DFT results

Formula; Case; Functional; Remark; C_Q (e²qQ/h) of ⁷¹Ga [MHz]
reduced-density amorphous InGaZnO4 (ρ = 5.53 g cm⁻³); "Ga atom (bonded to 5 O; 3.78 Å from the defect) at interstitial H (charge -1; as H on metal; nearest metals Ga at 1.6 Å, Zn at 2.0 Å, Ga at 2.6 Å, Zn at 3.1 Å and In at 3.2 Å)"; HSE06 on r2SCAN geometries; "such values missed their lab check; a learned potential made the glass; usually not the lowest form at this charge"; 9.9